DFT results

RuCu2O5 (C2/m), neutral Cu vacancy (5-fold site), 32-atom cell, from the pure elements by r2SCAN+SOC (remark: doubtful: it includes the strain energy of another functional's geometry) => defect formation enthalpy ΔH_f 1.57 eV
TeAsCl (P6₃mc), 2D form, 2 layers by HSE06+D3(BJ) (remark: doubtful) => E_vac − E_CBM 6.83 eV
Rh₂CuAl (110) surface (Fm3̄m), 10.4 Å film by WC => electron work function 4.96 eV
SnSSe, 2D form by DFT (PBEsol) => E_vac − E_VBM 6.28 eV
Hf2PtSe3Te3 (Cm), sheet, 2 layers by HSE12s (remark: doubtful: the cells may differ in a second way, such as a distortion that only some of them made, so their differences needn't come from the stated change) => theoretical direct band gap 0.789 eV
BaSi2-type BaGe₂, Sr-on-Ba substitution (9-fold site), 1 in 16 by HSE06 hybrid DFT (remark: doubtful: it includes the strain energy of another functional's geometry) => substitution energy 0.20 eV
L12 Pt3Sn (Pm-3m), Al substituting for Pt, 1 in 24 by HSE06 hybrid DFT => substitution energy -0.60 eV
TaCl3Br (C2/m) by OFR2 (remark: doubtful: it includes the strain energy of another functional's geometry) => formation energy -1.41 eV per atom
SrZnCl₄ (I4₁/a) by PBEsol+D3(BJ) => formation energy -2.08 eV per atom
6R-TaS₂, Te-on-Ta substitution (site 2 of 2), 1 in 8 by r2SCAN+rVV10 => average DOS within approximately ±0.4 eV of the Fermi level 0.408 states/eV per atom
PtIn₅ (110) surface (I4/mcm), 3.5 Å film by DFT (PBEsol) => average DOS within approximately ±0.2 eV of the Fermi level 0.560 states/eV per atom
Pd5Sn (R32), (10-10) surface, 8.3 Å film by SevenNet-l3i5 (machine-learned potential) => E_surf 1.33 J/m2